With PBE, we obtain for HgNi₂S₂ (I4/mmm) a formation energy per atom of -0.23 eV atom⁻¹.